DFT results

Task: estimate the MACE-MPA-0 (machine-learned potential) result for ordered MnGa$_{0.5}$Al$_{0.5}$ [P4/mmm].
Answer: second-order elastic constant C$_{11}$ 74.80 GPa, second-order elastic constant C$_{12}$ 118.9 GPa, second-order elastic constant C$_{13}$ 104.1 GPa, second-order elastic constant C$_{33}$ 207.4 GPa and second-order elastic constant C$_{44}$ 85.51 GPa

Task: estimate the HSE06 result for InYAl2N4 [P3m1] (+3% biaxial strain in the (0001) plane).
Answer: calculated VBM–CBM gap 2.40 eV

Task: estimate the LDA result for InPd$_{2}$Zr$_{2}$As [I$\bar{4}$2d].
Answer: volume per atom 19.6 Å³ per atom

Q: What does evGW0@r2SCAN give for LiAlSiGeO6 [P2] (+0.5% biaxial strain in the (010) plane)?
A: The calculated minimum direct energy gap is 8.125 eV.

Q: What does r2SCAN give for ordered GaSb$_{0.25}$P$_{0.75}$ [P6$_{3}$mc]?
A: The Debye temperature Θ$_{D}$ from the average sound velocity is 385.0 K.

Q: What does PBEsol give for PtNi$_{2}$Co$_{2}$Fe [Cm]?
A: The magnetic moment per atom is 1.26 μB/atom.

Task: estimate the MS1 result for Co$_{4}$Mn$_{3}$ [I4mm] (remark: doubtful: it includes the strain energy of another functional's geometry).
Answer: ΔE$_{f}$ -0.11 eV atom⁻¹

Q: What does PBEsol give for FeBi2PbO6 [R3] (R3 order with 29% unlike pairs) (remark: doubtful: the cells may be in different spin or electronic states, so their differences needn't come from the stated change)?
A: The volume per atom is 14.1 Å³ per atom.

Task: estimate the LDA result for VFeCoAg [Pmmm] (remark: doubtful).
Answer: volume per atom 11.9 Å³ per atom

Q: What does LDA give for SnTeS$_{4}$ [P2/m] ([100]–[010] shear strain: +1.5%)?
A: The calculated minimum direct energy gap is 1.138 eV.

Task: estimate the PBEsol result for Ta$_{6}$ZrHfGe$_{4}$ [Amm2].
Answer: frequency of the lowest Γ-point optical mode (negative values denote imaginary frequencies) -45.97 1/cm

Q: What does r2SCAN+rVV10 give for Ga5Sb3N7As [P3m1]?
A: The volume per atom is 15.8 Å³ per atom.